Computed values

## eta6-Sn4Cu5 (201)
r2SCAN results
surface energy γ: 0.84 J m⁻²

## Nb3GeC [Cmcm], (131) surface
r2SCAN results
surface energy γ: 2.19 J m⁻²